First-principles data

GGA-PBEsol predicts that Se substituting for I in Rb2BrI (P4/mmm) (1 in 8) has a total spin moment per cell of 1 Bohr magnetons and a maximum atom-resolved spin moment of 0.341 Bohr magnetons.
mBJ predicts that Sb substituting for Ge in rhombohedral ordered Ge₁.₅Si₁.₅N₄ (No. 146) (1 in 6) (remark: doubtful) has a total spin moment per cell of 1 Bohr magnetons.
r²SCAN gives La substituting for Ca in novgorodovaite (CaCH₂O₃Cl) (1 in 4) a total spin moment per cell of 0.999 Bohr magnetons and a maximum atom-resolved spin moment of 0.155 Bohr magnetons.
PW91 predicts that Te substituting for Cl in Na2HCl (R-3m) (under -0.8% of biaxial strain in the (0001) plane ({111} on the underlying cubic axes), 1 in 7) has a total spin moment per cell of 1 Bohr magnetons and a maximum atom-resolved spin moment of 0.332 Bohr magnetons.
GGA-PBEsol predicts that N substituting for O (next to 1 Ti) in tetragonal ordered BaZr₀.₅Ti₀.₅O₃ (No. 99) (1 in 24) has a total spin moment per cell of 1 Bohr magnetons and a maximum atom-resolved spin moment of 0.493 Bohr magnetons.
GGA-PBEsol predicts that a neutral vacant Al site in cubic aluminum nitride (No. 216) (54-atom cell) has a total spin moment per cell of 3 Bohr magnetons and a maximum atom-resolved spin moment of 0.434 Bohr magnetons.
PBE+D3(BJ) predicts that Ge substituting for Ga (site 1 of 4) in trigonal ordered GaTe₀.₇₅S₀.₂₅ (No. 156) (under -2% of biaxial strain in the (0001) plane, 1 in 16) (remark: doubtful) has a total spin moment per cell of 0.211 Bohr magnetons and a maximum atom-resolved spin moment of 0.018 Bohr magnetons.
DFT-LDA gives a neutral vacant Cs site in orthorhombic Br₃CsCu₂ (No. 63) (24-atom cell) a total spin moment per cell of 1 Bohr magnetons and a maximum atom-resolved spin moment of 0.081 Bohr magnetons.
DFT-LDA gives a neutral Ga vacancy (site 2 of 5) in Ga5AlAs6 (P3m1) (36-atom cell) (remark: doubtful: the moment doesn't fit the electron count, so bands are partly filled on this k-mesh) a total spin moment per cell of 1.639 Bohr magnetons and a maximum atom-resolved spin moment of 0.279 Bohr magnetons.
r²SCAN gives a neutral Sc-on-Sr antisite defect in tetragonal O₆ScSr₂V (No. 87) (30-atom cell) a total spin moment per cell of 1 Bohr magnetons and a maximum atom-resolved spin moment of 0.561 Bohr magnetons.
SCAN gives Ti substituting for Al in trigonal ordered Ga₀.₅Al₀.₅As₀.₅Sb₀.₅ (No. 156) (1 in 9) (remark: doubtful: the moment doesn't fit the electron count, so bands are partly filled on this k-mesh) a total spin moment per cell of 0.750 Bohr magnetons and a maximum atom-resolved spin moment of 0.669 Bohr magnetons.
GGA-PBE predicts that a neutral Se vacancy (site 2 of 2) in Mn6TeSe5 (R32) (24-atom cell) (remark: doubtful) has a total spin moment per cell of 0.191 Bohr magnetons and a maximum atom-resolved spin moment of 3.871 Bohr magnetons.
r²SCAN predicts that Se substituting for Sb (next to 1 Al and 3 Ga) in trigonal Al₂AsGaSb₂ (No. 156) (1 in 8) (remark: doubtful) has a total spin moment per cell of 0.002 Bohr magnetons and a maximum atom-resolved spin moment of 0.000 Bohr magnetons.
GGA-PBE predicts that a neutral native B interstitial in monoclinic BN₂Na₃ (No. 14) (24-atom cell) has a total spin moment per cell of 1 Bohr magnetons and a maximum atom-resolved spin moment of 0.150 Bohr magnetons.
GGA-PBEsol predicts that Nb substituting for Hf (site 1 of 2) in orthorhombic Hf₂O₈SnZr (No. 47) (1 in 4) (remark: doubtful: the moment doesn't fit the electron count, so bands are partly filled on this k-mesh) has a total spin moment per cell of 0.676 Bohr magnetons and a maximum atom-resolved spin moment of 0.430 Bohr magnetons.
r²SCAN predicts that a neutral Cs-on-Rb antisite in CsRbKCrF6 (F-43m) (40-atom cell) has a total spin moment per cell of 12 Bohr magnetons and a maximum atom-resolved spin moment of 2.846 Bohr magnetons.